First-principles data

Ca2NiRhO6 (C2/m) was studied in r2SCAN+U, where its mean atoms-in-molecules (AIM) charge on Ca equals 1.62 e, its mean atoms-in-molecules (AIM) charge on Ni equals 1.41 e, its mean atoms-in-molecules (AIM) charge on Rh equals 1.95 e and its mean atoms-in-molecules (AIM) charge on O equals -1.10 e.
ZrTi2In (P4/mmm) was studied in r²SCAN, where its Ti–In nearest-neighbor distance equals 3.03 angstrom and its Zr–Ti nearest-neighbor distance equals 3.03 angstrom.
Within r²SCAN, LaCo2AsN (Cmcm) is found to have an average Bader volume per La atom of 18.6 Å^3, an average Bader volume per Co atom of 11.9 Å^3, an average Bader volume per As atom of 18.5 Å^3 and an average Bader volume per N atom of 12.1 Å^3.
K6PtAs2 (R-3m) was studied in r2SCAN+rVV10, where its L* (CIELAB colour) equals 62, its a* value equals -9, its CIE 1976 b* coordinate equals -4 and its CIELAB chroma equals 10.
arsenic pentafluoride (I4/m) was studied in r2SCAN+rVV10, where its formation energy equals -2.2 eV per atom.
Within r²SCAN, Sr5In2 (Ibam) (remark: metallic, and in good metals electrons carry most of the heat) is found to have a B/G of 1.48, a longitudinal acoustic velocity of 3.21 km s⁻¹, a shear-wave speed cs of 1.91 km s⁻¹, a mean acoustic wave velocity of 2.12 km s⁻¹, a Debye temperature θD of 184 K and an amorphous limit of the lattice thermal conductivity of 0.33 W m-1 K-1.
SrCd2Ga2 (I4/mmm) was studied in r²SCAN, where its formation energy equals -0.4 eV per atom.
C16H17NO5 (P-1) was studied in r2SCAN+rVV10, where its calculated smallest direct gap equals 2.72 eV.
Within r²SCAN, Sc4FeCu3 (P4/mmm) is found to have a ρλ along the worst axis of 42.2 ×10⁻¹⁶ Ω m².
Within r²SCAN, MoCoIr2 (Amm2) (remark: metallic, and in good metals electrons carry most of the heat) is found to have a B/G of 1.90, a longitudinal acoustic velocity of 5.64 km s⁻¹, a shear-wave speed cs of 3.14 km s⁻¹, a mean acoustic wave velocity of 3.49 km s⁻¹, a Debye temperature θD of 435 K and an amorphous limit of the lattice thermal conductivity of 1.2 W m-1 K-1.
Within r2SCAN+rVV10, C13H19ClO4 (P21) is found to have an electron mass parallel to the b-axis of 2.2 mₑ and an electron effective mass me* along the a direction of 4.9 mₑ.
Cr2TaO6 (P-31m) was studied in r2SCAN+U, where its mean atoms-in-molecules (AIM) charge on Cr equals 1.99 e, its mean atoms-in-molecules (AIM) charge on Ta equals 3.07 e and its mean atoms-in-molecules (AIM) charge on O equals -1.17 e.